Calculated properties

| compound | symmetry | method | remark | theoretical electronic band gap [eV] | measured |
|---|---|---|---|---|---|
| Y2NiGeO6 | P2_1/c, monoclinic | HSE06 hybrid DFT | - | 4.98 | - |
| Ca9Fe2N8 | C2/m, monoclinic | HSE06 hybrid DFT | - | 0.29 | - |
| copper indium disulfide (CuInS2) | P3m1, trigonal | HSE06 hybrid DFT | - | 0.00 | CuInS2 (I-42d): band gap 1.55 eV (bulk) |
| NiPdPtSn | P4/nmm, tetragonal | r2SCAN meta-GGA | - | 0.00 | - |
| NaTbF4 | I4_1/amd, tetragonal | r2SCAN meta-GGA | 4f levels left out | 7.79 | - |
| C18H28CuF2N4O6 | P-1, triclinic | HSE06 hybrid DFT | - | 3.98 | - |
| Ba2InAsTe5 | Cmc2_1, orthorhombic | r2SCAN+rVV10 | - | 1.08 | - |
| WFeIr2 | Pmmm | r2SCAN meta-GGA | - | 0.00 | - |
| Cs3LiTh3Te8 | R-3m, rhombohedral | r2SCAN+rVV10 | - | 1.37 | - |
| LiH2PO3 | Pna21 | HSE06 hybrid DFT | - | 8.95 | - |
| FeRh2Pt6 | P4_2/mnm, tetragonal | HSE06 hybrid DFT | - | 0.00 | - |
| AgScS2 | R3m, rhombohedral | HSE06 hybrid DFT | - | 2.22 | - |
| K3NpV2S6 | C2/m, monoclinic | r2SCAN meta-GGA | - | 0.00 | - |
| Mo2Ga2Al7 | C2/m, monoclinic | r2SCAN meta-GGA | - | 0.00 | - |
| SrMnNiGe2 | I-4m2, tetragonal | r2SCAN meta-GGA | - | 0.00 | - |
| CsPuAu2Sb2 | P-3m1, trigonal | HSE06 hybrid DFT | - | 0.00 | - |